DFT results

## tetragonal ZrHfO4 in P-4m2, no. 115
GW (G₀W₀@PBE) results
calculated band-gap energy: 5.82 eV

## trigonal InGaAl2O6 in P-3m1, no. 164
SCAN results
harmonic mean of the directional hole effective masses: 1.500 m_e

## rhombohedral V6W6Fe in R-3m, no. 166
PBE results
maximum site-projected spin moment: 1.120 μB

## monoclinic Ge5SiN8 in Pm, no. 6, uniaxial strain ∥ [001]: -2%
HSE06@PBE results
calculated direct band gap: 3.826 eV

## C14 ZrMn2 in P63/mmc, no. 194, uniaxial strain ∥ [11-20]: +0.75%
PBEsol results
electronic DOS in a window of about ±0.4 eV centered on the Fermi energy: 1.294 states/eV per atom
degree of spin polarisation around E_F: 12.35 %
maximum site-projected spin moment: 0.843 μB
strain energy: 0.260 meV/atom
uniaxial stress (tension positive): 0.756 GPa

## tetragonal Ti5C2N3 in I4/mmm, no. 139
MACE-MPA-0 (machine-learned potential) results
remark: without LO-TO splitting
top zone-centre optical mode: 645 cm-1

## hexagonal Sc3V3N8 in P-6, no. 174
PBEsol results
remark: doubtful
CBM effective mass: 1.72 m_e

## monoclinic Hf2ZrWC4 in C2/m, no. 12, under biaxial strain of -1% in the (100) plane
r²SCAN results
lattice parameter a: 10.79 Å
b-axis lattice constant: 3.197 Å
unit-cell parameter c: 5.534 Å
crystallographic density D_x: 12.01 g/cm^3
avg. NN distance r_NN: 2.242 Å
minimum first-shell distance around Zr: 2.292 Å